Task: estimate the r²SCAN result for monoclinic ScSe2 (C2/m).
Answer: gap slope with pressure -43.7 meV/GPa, calculated gap slope with log volume 1.80 eV, calculated least direct gap slope with log volume 0.57 eV and hydrostatic bulk modulus 41.2 GPa

Task: estimate the r²SCAN result for cubic Au3Er3Sb4 (I-43d) (remark: 4f levels left out).
Answer: gap slope with pressure -3.3 meV/GPa, calculated gap slope with log volume 0.30 eV, calculated least direct gap slope with log volume -1.21 eV and hydrostatic bulk modulus 89.9 GPa

Q: What does r²SCAN+U give for rhombohedral FeLa2LiO6 (R-3)?
A: The gap slope with pressure is 18.3 meV/GPa, the calculated gap slope with log volume is -2.33 eV, the calculated least direct gap slope with log volume is -2.51 eV, the log moment slope with log volume is 0.46 and the hydrostatic bulk modulus is 127 GPa.

Q: What does r²SCAN+rVV10 give for CsHgBr3 (P3121)?
A: The gap slope with pressure is -469 meV/GPa, the calculated gap slope with log volume is 7.12 eV, the calculated least direct gap slope with log volume is 5.32 eV and the hydrostatic bulk modulus is 15.2 GPa.